When the (1 0 0) facet of YMn2Ge2 (space group No. 139) (thickness t = 3.9 Å) is calculated with PBEsol, the workfunction is 4.30 eV.
When the (0 1 0) facet of BaRh2In5 (space group No. 71) (thickness t = 19.5 Å) is calculated with v2-sregTM, the workfunction is 3.68 eV.
When the (1 1 0) facet of ordered Hf0.75Zr0.25C (space group No. 123) (thickness t = 6.9 Å) is calculated with PBEsol, the workfunction is 3.95 eV.
When the (1 1 0) facet of CrMoAs2 (space group No. 26) (thickness t = 8.7 Å) is calculated with PBEsol (remark: doubtful), the workfunction is 4.86 eV.
When the (1 1 0) facet of Hf2FeIn (space group No. 123) (thickness t = 10.7 Å) is calculated with mBEEF, the workfunction is 4.19 eV.
We ran PBEsol on the (101) surface of SrRh2Sn2 (space group I4/mmm) (12.3 Å film) and found that its workfunction is 4.09 eV.
We ran HISS on a (0001) film of Ir2In3 (about 11 Å thick) and found that its workfunction is 4.46 eV.
When the (1 0 0) facet of ordered Y2Si0.5Ge0.5S (space group No. 119) (thickness t = 8.5 Å) is calculated with optB88-vdW, the workfunction is 3.82 eV.
When the (1 1 0) facet of Hf2Ta2NbC5 (space group No. 139) (thickness t = 9.0 Å) is calculated with r2SCAN, the workfunction is 3.39 eV.
When the (1 0 0) facet of YCoGe2 (space group No. 63) (thickness t = 4.1 Å) is calculated with SG4, the workfunction is 3.48 eV.
When the (1 0 1) facet of WCo5Al4 (space group No. 123) (thickness t = 10.9 Å) is calculated with PBEsol, the workfunction is 4.09 eV.
When a (001) slab of Co2PtNi2 (t_film ≈ 8 Å, surface ∥ parent {110}_tet) is calculated with HISS (remark: doubtful: the run may have ended in a false, metastable or unconverged electronic or spin state), the workfunction is 4.17 eV.
We ran MS-B86bl on the (010) surface of Ti3B4 (space group Immm) (4.8 Å film) and found that its workfunction is 4.24 eV.
When the (11-20) surface of Ti2CoNi2Si4 (space group P3m1) (3.8 Å film) is calculated with PBEsol, the workfunction is 4.36 eV.
We ran HSE06 on the (1 1 0) facet of ScAgZn2 (space group No. 225) (thickness t = 18.0 Å) and found that its workfunction is 3.90 eV.
We ran HSE06 on the (0 0 1) facet of HfAs (space group No. 63) (thickness t = 17.5 Å) and found that its workfunction is 3.22 eV.